Simulation summary

When GaY$_2$Si$_2$ in #127 is calculated with r2SCAN, the per-atom electron population of the occupied Si(3p) states is 2.9 and the centre of gravity of the occupied Si 3p states with respect to the Fermi energy is -3.24 eV.
When Ru$_5$Y$_2$B$_4$ in #69 is calculated with r2SCAN, the per-atom electron population of the occupied Y(4d) states is 1.8, the centre of gravity of the occupied Y 4d states with respect to the Fermi energy is -2.49 eV, the per-atom electron population of the occupied Ru(4d) states is 7.3, the centre of gravity of the occupied Ru 4d states with respect to the Fermi energy is -2.66 eV, the per-atom electron population of the occupied B(2p) states is 2.3 and the centre of gravity of the occupied B 2p states with respect to the Fermi energy is -3.66 eV.
We ran r2SCAN on Sr2In3Ge in Cm and found that its C$_{44}$ is 31.7 GPa, its C$_{55}$ is 21.9 GPa, its C$_{66}$ is 19.6 GPa, its C$_{15}$ is -8.7 GPa, its C$_{25}$ is 9.3 GPa and its C$_{35}$ is -2.3 GPa.
We ran r2SCAN+U on CrCa$_2$F$_6$ in #14 and found that its C$_{44}$ is 12.5 GPa, its C$_{55}$ is 19.6 GPa, its C$_{66}$ is 23.2 GPa, its C$_{15}$ is -3.9 GPa, its C$_{25}$ is 1.7 GPa and its C$_{35}$ is 9.9 GPa.
We ran r2SCAN on ordered YNi$_2$Ga$_{1.5}$Al$_{0.5}$ in #115 and found that its heat of formation is -0.61 eV atom⁻¹.
When Ti$_2$CaO$_5$ in #63 is calculated with r2SCAN, the DOS effective mass m$_d$* of the conduction band is 2.6 m_0, the conduction band effective density of states N$_c$ at 300 K is 1.1e+20 cm⁻³, the energy offset of the second conduction band from the first is 0.40 eV, the m$_h$* is 2.1 m_0, the density-of-states mass m$_d$* for holes is 2.6 m_0 and the hole effective density of states (Nv) at 300 K is 1.1e+20 cm⁻³.
When SnZnRb$_2$Br$_6$ in #148 is calculated with r2SCAN+rVV10, the cell volume per atom is 32.3 A^3/atom.
We ran r2SCAN+rVV10 on AuLa$_2$RbS$_4$ in #63 and found that its cell volume per atom is 26.9 A^3/atom.
When Zr3Sn in Pm-3m is calculated with r2SCAN, the electronic density of states at the Fermi level N(E$_F$) is 0.98 per eV per atom.
We ran r2SCAN+rVV10 on Sr$_3$GeBr$_2$ in #71 and found that its C$_{11}$ is 54.5 GPa, its C$_{12}$ is 6.8 GPa, its C$_{13}$ is 18.5 GPa, its C$_{22}$ is 87.8 GPa, its C$_{23}$ is 13.9 GPa and its C$_{33}$ is 37.9 GPa.
We ran r2SCAN on Sn$_4$Cu$_2$NbHf in #99 and found that its magnitude of e²qQ/h at the Nb site is 41.8 MHz, its highest Nb NQR frequency is 6.96 MHz, its V$_{zz}$(Cu) is -0.37 ×10²¹ V/m², its Cu quadrupolar asymmetry parameter η$_Q$ is 0.43, its magnitude of e²qQ/h at the Cu site is 1.99 MHz and its highest Cu NQR frequency is 1.02 MHz.
We ran r2SCAN+rVV10 on C8H10F3N3O3 in P-1 and found that its electron effective mass m* is 6.90 m_0.